Calculated properties

Q: What does DD-r2SCAN give for Mn on Al's site in rhombohedral LaAlO3 in R-3c (in its lowest form at each charge) (remark: rough, as the host's stress is far from linear; not checked against measurements)?
A: The rate of change with pressure of ET − EV for the (0/-1) level is 45 meV/GPa and the pressure coefficient of the (0/-1) transition level relative to the conduction band, as depth below the CBM is -54 meV/GPa.

Q: What does r²SCAN give for the N_O–Zr_Si pair in alpha-quartz silica in P3221 (in its lowest form at each charge) (remark: the pair may not be bound; depends on the cell's size; not checked against measurements)?
A: The rate of change with pressure of ET − EV for the (+1/0) level is 77 meV/GPa and the pressure coefficient of the (+1/0) transition level relative to the conduction band, as depth below the CBM is 16 meV/GPa.

Q: What does HSE06 give for Ta on Hf's site next to a vacancy of Zr in HfZrO4 in Pc (an ordered alloy, in its lowest form at each charge) (remark: an unsure charge correction; its two charges lie on unlike sites or axes; not checked against measurements)?
A: The rate of change with pressure of ET − EV for the (-3/-4) level is 17 meV/GPa and the pressure coefficient of the (-3/-4) transition level relative to the conduction band, as depth below the CBM is -6 meV/GPa.